Simulation summary

Within rev-vdW-DF2//r²SCAN+rVV10, the etch reaction Ru(s) + 4 CO(g) → Ru(CO)4(g) of Ru (bulk) (P63/mmc) (remark: only r2SCAN+rVV10 has a lab check's verdict) is found to have an overall reaction energy, normalised to the number of atoms removed of -1.98 eV.